Simulation summary

| Crystal | System | Theory | Remark | Result |
|---|---|---|---|---|
| amorphous 2:1:2 indium-gallium-zinc oxide | O atom (bonded to 2 In, 1 Ga and 1 Zn; 3.77 Å from the defect) at an O vacancy (charge 0; the missing O was bonded to 1 In and 2 Ga; nearest metals Ga at 1.2 Å, In at 1.9 Å, Ga at 2.1 Å, Ga at 3.3 Å and Zn at 3.4 Å) | LAK on r2SCAN geometries | such values missed their lab check; a learned potential made the glass; it may ionize in a larger cell | quadrupole coupling C_Q of ¹⁷O 3.37 MHz |
| amorphous ternary oxide containing gallium and zinc in a mole ratio of 2 to 1 | O atom (bonded to 2 Ga and 1 Zn; 3.31 Å from the defect) at an O vacancy holding two H (charge 0; as two H on metals; the missing O was bonded to 3 Ga; nearest metals Ga at 1.9 Å, Ga at 2.0 Å, Ga at 2.4 Å, Ga at 3.3 Å and Ga at 3.4 Å) | LAK on r2SCAN geometries | such values missed their lab check; a learned potential made the glass; the sign means little, as η is near 1 | quadrupole coupling C_Q of ¹⁷O 3.73 MHz |
| a-InGaZnO4 at a low density of 5.53 g/cm³ | O atom (bonded to 3 In and 1 Ga at 1.92 to 2.27 Å), melt-quench model no. 3, without defects | DFT-r2SCAN | such values missed their lab check; a learned potential made the glass | quadrupole coupling C_Q of ¹⁷O 1.43 MHz; field-gradient asymmetry η 0.42 |
| amorphous 3:1:2 indium-gallium-zinc oxide | O atom (bonded to 4 In at 2.17 to 2.33 Å), melt-quench model no. 6, without defects | HSE06 on r2SCAN geometries | such values missed their lab check; a learned potential made the glass | quadrupole coupling C_Q of ¹⁷O 4.49 MHz |
| amorphous ternary oxide containing gallium and zinc in a mole ratio of 1 to 5 | O atom (neighbours Ga at 1.84 Å (which has 4 O), Zn at 1.84 Å (3 O), Zn at 1.90 Å (4 O); 3.41 Å from the defect) at an O vacancy holding one H (charge +1; as H on metal; the missing O was bonded to 4 Zn; nearest metals Zn at 1.7 Å, Zn at 2.1 Å, Zn at 2.8 Å, Zn at 3.2 Å and Zn at 3.6 Å) | HSE06 on r2SCAN geometries | such values missed their lab check; a learned potential made the glass; includes a lasting rearrangement of the glass | quadrupole coupling C_Q of ¹⁷O 6.31 MHz; field-gradient asymmetry η 0.14 |
| amorphous ternary oxide containing indium and gallium in a mole ratio of 2 to 1 | O atom (bonded to 2 In and 1 Ga; 2.77 Å from the defect) at an O vacancy holding one H (charge +1; as H on metal; the missing O was bonded to 2 In and 1 Ga; nearest metals Ga at 1.9 Å, In at 2.0 Å, In at 2.1 Å, Ga at 3.4 Å and In at 3.6 Å) | DFT-r2SCAN | such values missed their lab check; a learned potential made the glass | quadrupole coupling C_Q of ¹⁷O 5.45 MHz; field-gradient asymmetry η 0.50 |
| amorphous In-Ga-Zn oxide (In:Ga:Zn = 4:2:3) | O atom (bonded to 2 In and 2 Zn; 2.64 Å from the defect) at an O vacancy holding one H (charge +1; as H on metal; the missing O was bonded to 2 In and 1 Zn; nearest metals In at 2.0 Å, Zn at 2.1 Å, In at 2.1 Å, Ga at 3.5 Å and In at 3.5 Å) | LAK on r2SCAN geometries | such values missed their lab check; a learned potential made the glass | quadrupole coupling C_Q of ¹⁷O 1.49 MHz |
| amorphous In-Ga-Zn oxide (In:Ga:Zn = 2:1:3) | O atom (of a hydroxyl; neighbours Zn at 2.00 Å (which has 4 O), In at 2.14 Å (5 O), In at 2.15 Å (5 O); H at 0.980 Å; 0.98 Å from the defect) at an O vacancy holding two H (charge +2; as one H on metal and a hydroxyl; the missing O was bonded to 1 In and 3 Zn; nearest metals Zn at 1.7 Å, Zn at 2.2 Å, Zn at 2.2 Å, In at 2.5 Å and Zn at 3.0 Å) | DFT-r2SCAN | such values missed their lab check; a learned potential made the glass | quadrupole coupling C_Q of ¹⁷O -5.53 MHz; field-gradient asymmetry η 0.11 |
| amorphous In-Ga-Zn oxide (In:Ga:Zn = 5:1:3) | O atom (bonded to 3 In and 1 Zn; 2.88 Å from the defect) at interstitial H (charge +1; as a hydroxyl; nearest metals In at 2.5 Å, In at 2.6 Å, In at 2.7 Å, In at 2.7 Å and In at 3.0 Å) | LAK on r2SCAN geometries | such values missed their lab check; a learned potential made the glass | quadrupole coupling C_Q of ¹⁷O -2.38 MHz |
| amorphous 1:3:6 indium-gallium-zinc oxide | O atom (bonded to 1 In and 2 Ga; 3.00 Å from the defect) at an O vacancy holding one H (charge -1; as H on metal; the missing O was bonded to 1 Ga and 2 Zn; nearest metals Ga at 1.5 Å, Zn at 1.7 Å, Zn at 1.8 Å, Zn at 2.7 Å and Ga at 3.3 Å) | HSE06 on r2SCAN geometries | such values missed their lab check; a learned potential made the glass; metals trap two of the electrons, and in HSE06 such forms are almost never as stable as charge +1 | quadrupole coupling C_Q of ¹⁷O 5.22 MHz |
| amorphous 1:2:1 indium-gallium-zinc oxide | O atom (bonded to 1 In, 1 Ga and 1 Zn; 3.78 Å from the defect) at an O vacancy holding one H (charge +1; as H on metal; the missing O was bonded to 3 Ga; nearest metals Ga at 1.9 Å, Ga at 2.3 Å, Ga at 2.3 Å, Zn at 2.5 Å and Ga at 3.4 Å) | DFT-r2SCAN | such values missed their lab check; a learned potential made the glass | quadrupole coupling C_Q of ¹⁷O 5.90 MHz; field-gradient asymmetry η 0.22 |
| amorphous ternary oxide containing indium and zinc in a mole ratio of 1 to 1 | O atom (bonded to 2 In and 2 Zn at 1.96 to 2.37 Å), melt-quench model no. 2, without defects | DFT-r2SCAN | such values missed their lab check; a learned potential made the glass | quadrupole coupling C_Q of ¹⁷O 2.59 MHz; field-gradient asymmetry η 0.64 |
| amorphous In-Ga-Zn oxide (In:Ga:Zn = 1:3:2) | O atom (bonded to 2 In and 1 Ga; 3.59 Å from the defect) at an O vacancy (charge 0; the missing O was bonded to 2 In and 1 Ga; nearest metals Ga at 1.6 Å, In at 1.7 Å, In at 2.2 Å, Zn at 2.7 Å and Ga at 2.7 Å) | HSE06 on r2SCAN geometries | such values missed their lab check; a learned potential made the glass | quadrupole coupling C_Q of ¹⁷O 5.69 MHz |
| amorphous 2:2:1 indium-gallium-zinc oxide | O atom (bonded to 3 In and 1 Ga at 1.97 to 2.25 Å), melt-quench model no. 8, without defects | LAK on r2SCAN geometries | such values missed their lab check; a learned potential made the glass | quadrupole coupling C_Q of ¹⁷O 1.06 MHz |
| amorphous 5:1:6 indium-gallium-zinc oxide | O atom (bonded to 1 In and 3 Zn; 2.96 Å from the defect) at an O vacancy holding one H (charge +1; as H on metal; the missing O was bonded to 4 In; nearest metals In at 1.9 Å, In at 2.3 Å, In at 2.3 Å, In at 2.4 Å and In at 3.8 Å) | LAK on r2SCAN geometries | such values missed their lab check; a learned potential made the glass | quadrupole coupling C_Q of ¹⁷O -2.37 MHz |
| amorphous In2O3 | O atom (bonded to 4 In; 3.37 Å from the defect) at an O vacancy (charge +2; the missing O was bonded to 3 In; nearest metals In at 2.2 Å, In at 2.4 Å, In at 2.6 Å, In at 3.2 Å and In at 3.6 Å) | LAK on r2SCAN geometries | such values missed their lab check; a learned potential made the glass | quadrupole coupling C_Q of ¹⁷O -1.50 MHz |
| amorphous In-Ga oxide (In:Ga = 1:1) | O atom (bonded to 1 In and 2 Ga; 3.48 Å from the defect) at interstitial H (charge +1; as a hydroxyl; nearest metals In at 2.6 Å, In at 2.7 Å, Ga at 2.8 Å, In at 2.8 Å and Ga at 2.9 Å) | HSE06 on r2SCAN geometries | such values missed their lab check; a learned potential made the glass | quadrupole coupling C_Q of ¹⁷O 6.41 MHz |
| amorphous 1:1:2 indium-gallium-zinc oxide | O atom (neighbours Ga at 1.87 Å (which has 4 O), Zn at 2.12 Å (4 O), Zn at 2.12 Å (4 O), In at 2.39 Å (6 O); 3.96 Å from the defect) at an O vacancy holding one H (charge +1; as H on metal; the missing O was bonded to 2 In and 2 Zn; nearest metals In at 1.9 Å, Zn at 2.5 Å, In at 2.6 Å, Zn at 3.0 Å and Zn at 3.4 Å) | LAK on r2SCAN geometries | such values missed their lab check; a learned potential made the glass | quadrupole coupling C_Q of ¹⁷O 3.15 MHz; field-gradient asymmetry η 0.24 |
| amorphous In-Ga-Zn oxide (In:Ga:Zn = 3:1:1) | O atom (neighbours Ga at 1.85 Å (which has 4 O), In at 2.15 Å (6 O), In at 2.18 Å (6 O); 3.21 Å from the defect) at an O vacancy (charge 0; the missing O was bonded to 2 In and 1 Ga; nearest metals Ga at 1.6 Å, In at 1.9 Å, In at 2.6 Å, In at 3.5 Å and In at 3.7 Å) | HSE06 on r2SCAN geometries | such values missed their lab check; a learned potential made the glass; it may ionize in a larger cell | quadrupole coupling C_Q of ¹⁷O 3.27 MHz; field-gradient asymmetry η 0.84 |
| amorphous 2:1:1 indium-gallium-zinc oxide | O atom (bonded to 2 In and 2 Zn at 1.97 to 2.17 Å), melt-quench model no. 7, without defects | LAK on r2SCAN geometries | such values missed their lab check; a learned potential made the glass | quadrupole coupling C_Q of ¹⁷O -1.91 MHz |
| amorphous ternary oxide containing indium and gallium in a mole ratio of 1 to 5 | O atom (bonded to 1 In and 3 Ga; 3.97 Å from the defect) at an O vacancy holding one H (charge -1; as H on metal; the missing O was bonded to 3 Ga; nearest metals Ga at 1.9 Å, Ga at 2.0 Å, Ga at 2.6 Å, Ga at 3.2 Å and Ga at 3.4 Å) | HSE06 on r2SCAN geometries | such values missed their lab check; a learned potential made the glass; metals trap two of the electrons, and in HSE06 such forms are almost never as stable as charge +1 | quadrupole coupling C_Q of ¹⁷O 1.62 MHz |
| amorphous 10:1:1 indium-gallium-zinc oxide | O atom (bonded to 3 In and 1 Ga; 2.51 Å from the defect) at interstitial H (charge -1; as H on metal; nearest metals In at 1.9 Å, In at 2.0 Å, Ga at 2.8 Å, Ga at 3.0 Å and In at 3.1 Å) | LAK on r2SCAN geometries | such values missed their lab check; a learned potential made the glass; usually not the lowest form at this charge; the sign means little, as η is near 1 | quadrupole coupling C_Q of ¹⁷O 2.40 MHz |
| amorphous ternary oxide containing indium and zinc in a mole ratio of 2 to 1 | O atom (bonded to 4 In; 3.21 Å from the defect) at an O vacancy holding one H (charge -1; as H on metal; the missing O was bonded to 3 In and 1 Zn; nearest metals Zn at 1.8 Å, In at 1.8 Å, In at 2.2 Å, Zn at 2.9 Å and In at 3.2 Å) | DFT-r2SCAN | such values missed their lab check; a learned potential made the glass; it may ionize in a larger cell; metals trap two of the electrons, and in HSE06 such forms are almost never as stable as charge +1 | quadrupole coupling C_Q of ¹⁷O -2.21 MHz; field-gradient asymmetry η 0.39 |